## ZrHfSe2Te2 in P2/m, on the lattice of ZrTiSe2Te2
rVV10 results
remark: without LO-TO splitting
highest-frequency Γ mode without LO–TO splitting: 227 cm-1

## MgZn₄S₄Se in R3m
PET-OMat-S (machine-learned potential) results
remark: without LO-TO splitting
highest-frequency Γ mode without LO–TO splitting: 376 cm-1